Simulation summary

compound	symmetry	system	functional	result	experiment
TlCrF3	P2_1/c	-	r2SCAN+U	crystal density 6.32 g cm⁻³; signed distance to the hull of all other phases (positive above) 78 meV per atom	-
NaCuMnSe2	P4/nmm	-	r2SCAN meta-GGA	crystal density 4.38 g cm⁻³; cohesive energy (E_coh) 3.42 eV/atom; N(E_F) 0.44 per eV per atom	-
La4Yb3Rh4Te5	R-3m	-	DFT (PBE)	V/N 28.9 Å3/atom	-
Cs3CoNbO5	P2_1/m	-	r2SCAN+U	theoretical direct band gap 2.90 eV	-
Ba2Si2O5Cl2	R32	-	optB86b-vdW	E_form -2.95 eV/atom	-
LaBiS3	Pnma	-	HSE06+D3	V/N 24.0 Å3/atom	-
ordered Y2GeBr0.5Cl1.5	Pm	-	HSEsol	V/N 27.6 Å3/atom	-
CdI2-type vanadium diiodide	-	-	r2SCAN meta-GGA	net magnetic moment μ 0.00 μ_B/atom	-
Hf5Si3	P6_3/mcm	compare: mixture	PBEsol against the same mixture	ΔE vs. competing-phase mixture (PBEsol) 34 meV per atom	-
MnCo4Ga	Cmmm	-	r2SCAN meta-GGA	net magnetic moment μ 1.73 μ_B/atom	-
Li2Ca5B2N6	C2/m	-	a learned potential, on a structure that the potential relaxed and DFT didn't	mean atomic volume of the structure optimised with a machine-learned potential and not with DFT 13.60 Å3/atom; MLFF formation energy E_form of the MLFF-optimised structure without DFT re-optimisation -0.994 eV/atom; MLIP energy above competing phases (MLIP-relaxed structure, no DFT relaxation) 88 meV per atom	-
CsMn2F6	Imma	-	PBE+U	V/N 17.6 Å3/atom	-
lithium hexafluoroaluminate	R3	-	r2SCAN meta-GGA	net magnetic moment μ 0.00 μ_B/atom	-
HfV2H4	I4_1/a	-	DFT (PBE)	E_form -0.30 eV/atom	-
RbBeF3	P2_12_12_1	-	HSE06 hybrid DFT	theoretical band-gap energy 9.10 eV	-
Rb2Co2O5	Cccm	-	r2SCAN+U	V/N 20.1 Å3/atom	-
Ca2Ni5B2	R-3m	-	r2SCAN meta-GGA	net magnetic moment μ 0.00 μ_B/atom	-
scheelite-type silver perrhenate	-	-	DD-r2SCANH with spin-orbit coupling	DD-r²SCANH E_g(min. direct) − E_g(fundamental) 0.12 eV	-
L21 Co2FeSi	-	-	r2SCAN meta-GGA	V/N 11.0 Å3/atom	-
Eu2H3Br	P-3m1	-	r2SCAN+U, with Eu²⁺ and U = 5 eV	band gap calculated using r²SCAN+U with explicit 4f electrons 1.14 eV	-
MgSn(BO3)2	R-3c	-	DD-r2SCANH with spin-orbit coupling	DD-r²SCANH E_g(min. direct) − E_g(fundamental) 0.05 eV	-
NaBiO3	Pnna	-	r2SCAN meta-GGA	E_form -1.26 eV/atom	-
CaTiO3	P4/mbm	-	HSE06 hybrid DFT	E_form -3.25 eV/atom	CaTiO3 (perovskite, Pnma): formation enthalpy = -1661 kJ/mol, or -3.4423 eV/atom (298.15 K)
Al2HfO5	Cmcm	-	DFT (PBE)	V/N 11.4 Å3/atom	-
Cs2BaF4	Pbam	-	HSE06 hybrid DFT	theoretical band-gap energy 7.33 eV	-
Rb5Sn2I3	C2	-	r2SCAN+rVV10	theoretical band-gap energy 1.14 eV	-
VRh2Al2	P4mm	-	DFT (PBE)	net magnetic moment μ 0.00 μ_B/atom	-
infinite-layer CaCuO2	-	element: Cu	PBEsol+U+V (U and V by linear response)	largest magnetic moment on any atom calculated with PBEsol+U+V 0.61 μ_B	-
K2NiBr2Cl2	I4/mmm	-	r2SCAN+rVV10	V/N 26.3 Å3/atom	-
EuGdCuTe3	Cmcm	-	DFT (PBE)	max. atomic moment 6.87 μ_B; J_s 0.00 T; energetic preference for ferromagnetism over the lowest-lying alternative ordering -12 meV per magnetic atom	-
Ni4Mn5O14	P-1	-	r2SCAN+U	max. atomic moment 2.57 μ_B; J_s 0.37 T; energetic preference for ferromagnetism over the lowest-lying alternative ordering -51 meV per magnetic atom	-
NbO2	P21/c	-	r2SCAN+D4	crystal density 5.92 g cm⁻³; signed distance to the hull of all other phases (positive above) 10 meV per atom	NbO2 (I41/a): density = 5.9 g/cm³ (single crystal, 293 K)